First-principles data

Calculations on an O atom (bonded to 2 In and 1 Zn; 3.52 Å from the defect) at an O vacancy holding one H (charge -1; as H on metal; the missing O was bonded to 3 In and 1 Zn; nearest metals Zn at 1.5 Å, Zn at 1.7 Å, Zn at 1.8 Å, Zn at 2.4 Å and Zn at 3.2 Å) in glassy InGaZnO4 with LAK on r2SCAN geometries (remark: such values missed their lab check; a learned potential made the glass; metals trap two of the electrons, and in HSE06 such forms are almost never as stable as charge +1; includes a lasting rearrangement of the glass) yield a nuclear quadrupole coupling constant C_Q of ¹⁷O of 4.39 MHz.